Calculated properties

MgBi2O6 (space group P-31m) was studied in MACE-MPA-0 (machine-learned potential), where its lowest zone-centre optic mode frequency (negative when imaginary) equals 40.42 cm-1.